compound	symmetry	case	method	remark	net magnetic moment μ [μ_B/atom]
tetragonal La2MnPd3P4	P-4m2	-	HSE06	not the ground state	0.44
tetragonal K2FeFCl4	P4/mmm	-	LDA	not the ground state	0.62
BaYbFe4O7	I-4	-	r2SCAN	4f moments left out	1.38
tetragonal Ti2Fe2Rh2SiAl	P-4m2	at the lattice parameters of Ti2Fe2Rh2GaAl	r2SCAN	-	0.12
trigonal Cs2NaFeI6	P-3m1	-	LDA	-	0.44
Co2In3Ni2	R3m	-	r2SCAN	-	0.57
RbFeGaF6	P312	+2.4% shear strain between [0001] and [1-100]	HSE06	-	0.44
rhombohedral Ba2SrRuO6	R-3	-	PBEsol	-	0.20
MnCo4Pd4	I4/mmm	-	r2SCAN	-	1.44
trigonal Fe6CN2	P-31m	-	rSCAN	-	1.37
tetragonal Ti2FeNi9	P4/mmm	-	HISS	-	0.50
Rb2CoF4	I4/mmm	-1% uniaxial strain along [110]	r2SCAN	-	0.43